DFT results

bixbyite In2O3 (space group Ia-3), Sc on In's site, charge +1, spin 1/2, on the In site with 6 O at a mean 2.19 Å, about C1 symmetry, nucleus: O with 3 In at 2.10 to 2.28 Å and 1 Sc at 2.17 Å, 2.67 Å from the atom with the most spin / HSE06 hybrid DFT / net p spin on the atom (in its PAW sphere) 0.108 electrons
beta-Ga$_2$O$_3$ (space group C2/m), missing Ga atom (v$_{\mathrm{Ga}}$), charge -2, spin 1/2, on the Ga site with 4 O at a mean 1.84 Å, about Cs symmetry, nucleus: O with 4 Ga at 1.87 to 2.10 Å, 2.72 Å from the atom with the most spin, mean of 2 alike / HSE06 hybrid DFT (remark: the state is in doubt) / net p spin on the atom (in its PAW sphere) 0.023 electrons
quartz (SiO$_2$) (space group P3$_2$21), complex of a N substitutional on O and a B substitutional on Si (N$_{\mathrm{O}}$–B$_{\mathrm{Si}}$), charge +1, spin 1/2, about C1 symmetry, nucleus: O with 1 B at 1.32 Å and 1 Si at 1.65 Å, 2.4 Å from the atom with the most spin / HSE06 hybrid DFT / net p spin on the atom (in its PAW sphere) 0.008 electrons
corundum (Al$_2$O$_3$), N substitutional on O (N$_{\mathrm{O}}$), charge +2, spin 1/2, about C1 symmetry, nucleus: N with 1 O at 1.44 Å and 3 Al at 1.96 to 2.11 Å, part of the defect and with the most spin / HSE06 hybrid DFT / net p spin on the atom (in its PAW sphere) 0.511 electrons
sinoite (Si$_2$N$_2$O), Fe substitutional on Si (Fe$_{\mathrm{Si}}$), charge -2, spin 2, about C1 symmetry, nucleus: O with 1 Si at 1.56 Å and 1 Fe at 1.88 Å, 1.88 Å from the atom with the most spin / HSE06 hybrid DFT / net p spin on the atom (in its PAW sphere) 0.051 electrons
wurtzite GaN (space group P63mc), As on Ga's site, charge +1, spin 1/2, about C3v symmetry, nucleus: N with 1 As at 1.91 Å and 3 Ga at 1.99 to 2.01 Å, 3.36 Å from the atom with the most spin, mean of 3 alike / HSE06 hybrid DFT (remark: this charge is never the stable one) / net p spin on the atom (in its PAW sphere) 0.069 electrons
monoclinic HfO2 (space group P21/c), interstitial N next to interstitial N, charge +1, spin 1/2, about C1 symmetry, nucleus: N with 1 N at 1.31 Å, 1 O at 1.44 Å and 3 Hf at 2.31 to 2.64 Å, part of the defect, 1.31 Å from the atom with the most spin / HSE06 hybrid DFT (remark: this charge is never the stable one) / net p spin on the atom (in its PAW sphere) 0.192 electrons
HfZrO$_4$ (space group Pc), Fe substitutional on Hf (Fe$_{\mathrm{Hf}}$), polar orthorhombic phase, Hf and Zr in alternate (001) planes, charge -1, spin 5/2, about C1 symmetry, nucleus: O with 1 Fe at 2.10 Å, 2 Zr at 2.13 to 2.29 Å and 1 Hf at 2.23 Å, 2.1 Å from the atom with the most spin / HSE06 hybrid DFT / net p spin on the atom (in its PAW sphere) 0.064 electrons
anatase TiO$_2$, Fe substitutional on Ti (Fe$_{\mathrm{Ti}}$), charge +2, spin 2, about Cs symmetry, nucleus: O with 3 Ti at 1.91 to 2.00 Å, 4.28 Å from the atom with the most spin, mean of 2 alike / HSE06 hybrid DFT (remark: a lower, rearranged state exists) / net p spin on the atom (in its PAW sphere) 0.025 electrons
wurtzite ZnO (space group P63mc), Cu on Zn's site next to F on O's site, charge +1, spin 1/2, about Cs symmetry, nucleus: O with 1 Cu at 1.87 Å and 3 Zn at 1.97 to 2.01 Å, 1.87 Å from the atom with the most spin, mean of 2 alike / HSE06 hybrid DFT / net p spin on the atom (in its PAW sphere) 0.053 electrons
monoclinic ZrO$_2$ (space group P2$_1$/c), Al substitutional on Zr (Al$_{\mathrm{Zr}}$), charge +1, spin 1, about C1 symmetry, nucleus: O with 3 Zr at 2.15 to 2.23 Å, 2.6 Å from the atom with the most spin / HSE06 hybrid DFT (remark: a lower, rearranged state exists) / net p spin on the atom (in its PAW sphere) 0.647 electrons
InGaZnO$_4$ (space group P2/m), Li substitutional on Zn (Li$_{\mathrm{Zn}}$), Ga and Zn ordered in rows, charge 0, spin 1/2, about C1 symmetry, nucleus: O with 1 Ga at 1.91 Å, 1 Li at 2.03 Å and 1 Zn at 2.03 Å, with the most spin / HSE06 hybrid DFT / net p spin on the atom (in its PAW sphere) 0.678 electrons
4H-SiC (space group P63mc), interstitial H next to interstitial O, 4H polytype, charge 0, spin 1/2, about C1 symmetry, nucleus: O with 1 C at 1.41 Å and 2 Si at 1.73 to 1.87 Å, part of the defect, 1.87 Å from the atom with the most spin / HSE06 hybrid DFT (remark: this charge is never the stable one) / net p spin on the atom (in its PAW sphere) 0.001 electrons
beta-Si$_3$N$_4$, Zn substitutional on Si (Zn$_{\mathrm{Si}}$), charge 0, spin 1, about Cs symmetry, nucleus: N with 2 Si at 1.73 Å and 1 Zn at 1.99 Å, 3.05 Å from the atom with the most spin / HSE06 hybrid DFT / net p spin on the atom (in its PAW sphere) 0.463 electrons
AlN, missing Al atom (v$_{\mathrm{Al}}$), charge -1, spin 1, about Cs symmetry, nucleus: N with 3 Al at 1.87 to 1.89 Å, with the most spin, mean of 2 alike / HSE06 hybrid DFT / net p spin on the atom (in its PAW sphere) 0.495 electrons
h-BN (space group P6$_3$/mmc), complex of an interstitial H atom and a missing N atom (H$_{\mathrm{i}}$–v$_{\mathrm{N}}$), at the measured lattice, charge -1, spin 1/2, about Cs symmetry, nucleus: N with 3 B at 1.45 to 1.58 Å, 1.58 Å from the atom with the most spin, mean of 2 alike / HSE06 hybrid DFT / net p spin on the atom (in its PAW sphere) -0.004 electrons